{"compound": "Zr3SiS8", "space_group": "P-3m1", "method": "r2SCAN+D3(BJ)", "density of states within about 0.4 eV of the Fermi energy [states/eV per atom]": 0.134, "arithmetic mean of the Voigt and Reuss shear moduli [GPa]": 24.45, "Hill-averaged Young's modulus [GPa]": 60.57, "second-order elastic constant C11 [GPa]": 146.5, "second-order elastic constant C12 [GPa]": 33.21, "second-order elastic constant C13 [GPa]": 11.35}
{"compound": "Nb-Ni compound NbNi2", "space_group": "I4/mmm, tetragonal", "system": "neutral nickel-site vacancy, simulation box of 27 atoms", "method": "HISS", "density of states within about 0.4 eV of the Fermi energy [states/eV per atom]": 0.352}
{"compound": "EuGe2-type BaSi2", "system": "calcium dopant on a barium site, 16.7% Ca substitution", "method": "MS-B86bl", "density of states within about 0.4 eV of the Fermi energy [states/eV per atom]": 0.234}
{"compound": "Nd-Fe-Al compound NdFe4Al8", "space_group": "I4/mmm, tetragonal", "method": "r2SCAN", "density of states within about 0.4 eV of the Fermi energy [states/eV per atom]": 0.546, "electron spin polarization in an energy window around EF [%]": -28.61, "maximum atom-resolved spin moment [μB]": 2.630}
{"compound": "Co6Ni7Cu", "space_group": "P3m1", "system": "Ag substituting for Ni (site 6 of 7), 4.76% Ag", "method": "r2SCAN", "density of states within about 0.4 eV of the Fermi energy [states/eV per atom]": 0.912, "electron spin polarization in an energy window around EF [%]": -70.85, "net spin magnetisation per cell [μB]": 45.83, "maximum atom-resolved spin moment [μB]": 2.053}
{"compound": "Sr-Ga-Bi compound Sr5Ga5Bi", "space_group": "P-6m2, hexagonal", "system": "lead dopant on a bismuth site, sublattice concentration 1/4", "method": "SG4", "density of states within about 0.4 eV of the Fermi energy [states/eV per atom]": 0.315}
{"compound": "Mg-Y-Ag compound Mg2YAg", "space_group": "F-43m, cubic", "system": "neutral yttrium antisite on the magnesium site (next to 4 Mg and 4 Y), simulation box of 32 atoms", "method": "r2SCAN", "density of states within about 0.4 eV of the Fermi energy [states/eV per atom]": 0.491}
{"compound": "Ti-Mo-Sn compound TiMoSn", "space_group": "I4/mmm, tetragonal", "method": "LDA", "density of states within about 0.4 eV of the Fermi energy [states/eV per atom]": 0.806}
{"compound": "La-Ru-Pt compound La8Ru3Pt2", "space_group": "P-1, triclinic", "system": "neutral ruthenium-site vacancy (6-fold site), simulation box of 26 atoms", "method": "EV93", "density of states within about 0.4 eV of the Fermi energy [states/eV per atom]": 0.830}
{"compound": "titanium zinc aluminum carbide (Ti4ZnAlC2)", "space_group": "Amm2, orthorhombic", "method": "r2SCAN", "density of states within about 0.4 eV of the Fermi energy [states/eV per atom]": 0.530}
{"compound": "V-Pd compound VPd3", "space_group": "Pm-3m, cubic", "system": "lead dopant on a vanadium site, 25% Pb substitution", "method": "HSEsol", "remark": "not the ground state", "density of states within about 0.4 eV of the Fermi energy [states/eV per atom]": 0.470, "electron spin polarization in an energy window around EF [%]": 42.87, "net spin magnetisation per cell [μB]": 5.679, "maximum atom-resolved spin moment [μB]": 2.038}
{"compound": "PtZn3", "space_group": "Pm-3m", "method": "optB86b-vdW", "density of states within about 0.4 eV of the Fermi energy [states/eV per atom]": 0.295}
{"compound": "hafnium nickel silicide (HfNi2Si2)", "space_group": "I4/mmm, tetragonal", "system": "palladium dopant on a silicon site, 25% Pd substitution", "method": "HSE06", "density of states within about 0.4 eV of the Fermi energy [states/eV per atom]": 0.517}
{"compound": "scandium indium antimonide (Sc10In3Sb3)", "space_group": "P-62m, hexagonal", "method": "HSE06", "density of states within about 0.4 eV of the Fermi energy [states/eV per atom]": 0.506}
{"compound": "Ti2NbZn", "space_group": "P4/mmm", "method": "r2SCAN+D3(BJ)", "density of states within about 0.4 eV of the Fermi energy [states/eV per atom]": 0.941}
{"compound": "delta-Al3Ni2", "space_group": "P-3m1", "method": "HISS", "density of states within about 0.4 eV of the Fermi energy [states/eV per atom]": 0.201}
{"compound": "CaFeNiSi2", "space_group": "I-4m2", "system": "Zn substituting for Fe, 1 in 5", "method": "HSE06", "density of states within about 0.4 eV of the Fermi energy [states/eV per atom]": 0.299}
{"compound": "TaPdNiTe3", "system": "sheet", "method": "HSE06", "remark": "doubtful", "density of states within about 0.4 eV of the Fermi energy [states/eV per atom]": 0.241}
{"compound": "Ba-La-Co-Cu compound Ba3La6Co2Cu", "space_group": "P-31m, trigonal", "method": "AM05", "density of states within about 0.4 eV of the Fermi energy [states/eV per atom]": 1.218}
{"compound": "L12 Fe3Pt", "system": "palladium dopant on a platinum site, sublattice concentration 1/8", "method": "HISS", "remark": "doubtful: the cells may be in different spin or electronic states, so their differences needn't come from the stated change", "density of states within about 0.4 eV of the Fermi energy [states/eV per atom]": 0.168, "electron spin polarization in an energy window around EF [%]": -7.56, "net spin magnetisation per cell [μB]": 76.96, "maximum atom-resolved spin moment [μB]": 3.256}
{"compound": "iron gallium silicide (Fe5Ga2Si)", "space_group": "I4/mmm, tetragonal", "system": "antimony dopant on a silicon site, sublattice concentration 1/4", "method": "PBEsol", "density of states within about 0.4 eV of the Fermi energy [states/eV per atom]": 0.884, "electron spin polarization in an energy window around EF [%]": 17.22, "net spin magnetisation per cell [μB]": 11.01, "maximum atom-resolved spin moment [μB]": 2.345}
{"compound": "iron aluminum silicide (FeAl3Si2)", "space_group": "Pbcn, orthorhombic", "system": "molybdenum dopant on an iron site, sublattice concentration 1/4", "method": "r2SCAN", "density of states within about 0.4 eV of the Fermi energy [states/eV per atom]": 0.293}
{"compound": "Ru-Pt-Ni-Al compound Ru3Pt4NiAl4", "space_group": "Cm, monoclinic", "system": "lead dopant on a platinum site (next to 3 Al and 5 Ru), sublattice concentration 1/12", "method": "HSE06", "density of states within about 0.4 eV of the Fermi energy [states/eV per atom]": 0.472}
{"compound": "tantalum aluminum silicide (Ta5AlSi2)", "space_group": "I4/mcm, tetragonal", "system": "neutral tantalum-site vacancy (11-fold site), simulation box of 32 atoms", "method": "PBEsol", "density of states within about 0.4 eV of the Fermi energy [states/eV per atom]": 0.424}